Formula & System & Method & Remark & Result \\
\hline
single Re atom on freestanding 1H-MoTe$_{2}$ monolayer with an Te divacancy formed by removing the top and bottom Te atoms of one column & where it lands & r2SCAN+rVV10 & - & net Bader charge of Re -0.27 e; local magnetic moment on the Re atom from Hirshfeld partitioning 0.19 μ_B; net spin moment 1 μ_B; shortest Re-Mo distance 2.37 Å; shortest Re-Te distance 3.03 Å \\
an extra Re atom in amorphous Ti42Si8N50 & relaxed from the largest voids, mean over sites & r²SCAN & a learned potential made the glass & Bader charge of Re at rest 0.49 e; QTAIM atomic volume of Re at the equilibrium position 18.2 Å³; magnetic moment of Re at its equilibrium site 0 μ_B; d$_{min}$(Re–X) at rest, X = any neighbouring atom 2.03 Å \\